Crystal & Space group & Case & Theory & Remark & Result \\
\hline
diamond cubic Si & Fd-3m & vacancy–O defect pair (Vac_Si–O_i), spin-polarized, total moment 0 μB at charge state 0 and 1 μB at charge state -1 & HISS & a lower electronic state was found; such values missed their lab check & reorganization energy in charge state 0, from the optimized geometry of charge state -1 0.16 eV; Huang–Rhys factor in charge state 0, starting from the geometry of charge state -1 11; accepting-mode phonon energy ħΩ for charge state 0, along the 0/-1 configuration coordinate 14 meV; reorganization energy in charge state -1, from the optimized geometry of charge state 0 0.20 eV; Huang–Rhys factor in charge state -1, starting from the geometry of charge state 0 12; accepting-mode phonon energy ħΩ for charge state -1, along the 0/-1 configuration coordinate 17 meV \\
orthorhombic Hf0.5Zr0.5O2(100) on amorphous SiO2 & - & Si atom (bonded to 3 O at 1.61 to 1.64 Å and 1 Si at 2.46 Å; 1.2 Å from the defect's centre; 5.5 Å into the amorphous SiO2 from the interface) at an O vacancy (charge 0; 4.6 Å into the amorphous SiO2 from the interface) in a stack & r2SCAN ΔSCF on HSE06 geometries & atoms' shifts narrowly missed their lab check; one small model of the interface; the alloy is an ordered stand-in; the frozen core made Si's shifts 12% too large in test molecules & ΔBE(Si 2p) vs. the interior mean of defect-free amorphous SiO2 -0.41 eV \\